Ag2O4V (space group C2/m, no. 12) was studied in DFT (r2SCAN), where its magnetic moment equals 0.00 μB per atom.

Within DFT (r2SCAN), Cs2NbF6 (space group C2/m) (remark: the magnetic order is undecided) is found to have a maximum magnetic moment on an individual atom of 0.47 μB, a saturation magnetization of 0.07 T and a min(E_non-FM) − E_FM of 0.0 meV per magnetic atom.